formula	symmetry	case	functional	density of states within about 0.2 eV of the Fermi level [states/eV per atom]
LaIrIn2	Cmcm	(010) surface, 15.3 Å film	BEEF-vdW	0.558